Q: What does r2SCAN give for Cs4Np3Si4O17 [C2/m]?
A: The effective mass of holes at 9° to the c-axis is 13 mₑ and the hole effective mass at 9° from the normal to the bc plane is 45 mₑ.

Q: What does r2SCAN give for Mn₃Pt₄Al [I4/mmm]?
A: The bare plasma frequency ω_pl is 3.92 eV, the square root of the mean-square Fermi velocity is 6.58 ×10⁵ m/s, the figure of merit ρ_0λ is 22.5 ×10⁻¹⁶ Ω m², the minimum plasma frequency is 3.68 eV, the ħω_p (max) is 4.37 eV and the ρ × λ (best axis) is 18.3 ×10⁻¹⁶ Ω m².

Task: estimate the HSE06 result for Rb3PaSn2S6 [C2/m].
Answer: calculated minimum direct energy gap 2.18 eV, calculated band gap with SOC 1.97 eV and calculated smallest same-k valence-to-conduction gap with SOC 2.08 eV

Task: estimate the r2SCAN+U+rVV10 result for FePdBr₇ [Pc].
Answer: energy above hull (E_hull) 102 meV/atom and ρ 4.34 g cm⁻³

Task: estimate the r2SCAN result for ordered Rb₀.₅Li₁.₅S [C2/m].
Answer: Rb 4p electron count per atom (filled states) 6.0, centroid of the occupied Rb 4p PDOS (E_VBM = 0) -10.32 eV, S 3p electron count per atom (filled states) 5.4 and centroid of the occupied S 3p PDOS (E_VBM = 0) -1.13 eV

Q: What does r2SCAN+rVV10 give for In₅Bi₂Te [Cm]?
A: The reflectivity at 450 nm is 72 %, the reflectivity at 550 nm is 73 %, the reflectivity at 633 nm is 71 % and the reflectivity at 650 nm is 71 %.

Task: estimate the r2SCAN result for CoPtGe2 [P21/m].
Answer: Im ε_inter at ħω = 3 eV 16 and Im ε_inter at ħω = 5 eV 13

Q: What does r2SCAN give for Sc2C [P-31m]?
A: The Im ε_inter at ħω = 0.5 eV is 34, the Im ε_inter at ħω = 0.75 eV is 21, the Im ε_inter at ħω = 1 eV is 13, the Im ε_inter at ħω = 1.25 eV is 12, the Im ε_inter at ħω = 1.5 eV is 15 and the Im ε_inter at ħω = 2 eV is 14.

Q: What does r2SCAN give for K₂Cu₂TiS₄ [P4₂/mcm]?
A: The energy above hull (E_hull) is 0.0 meV/atom, the cohesive energy per atom is 4.12 eV/atom and the ρ is 3.22 g cm⁻³.

Task: estimate the r2SCAN+rVV10 shifted to the HSE06 gap result for Tl₂Ce₂MnS₆ [C2/m].
Answer: calculated E_onset − E_g 0.09 eV, direct absorption onset at α = 10 μm⁻¹ 1.67 eV, direct-transition absorption coefficient α(589 nm) 13 per μm and ideal PCE at 0.5 μm absorber thickness (direct transitions only) 29.1 %

Task: estimate the r2SCAN result for Ni₅RuPt₄ [P4/mmm].
Answer: D(E_F) with spin-orbit interaction 0.96 per eV per atom and cohesive energy with SOC 5.01 eV/atom

Task: estimate the r2SCAN+rVV10 result for Sn₃Se₄ [R3̄m].
Answer: hyperbolic spectral bandwidth Δ(ħω) 0.00 eV and mean interband ε″ (800–2500 nm) 17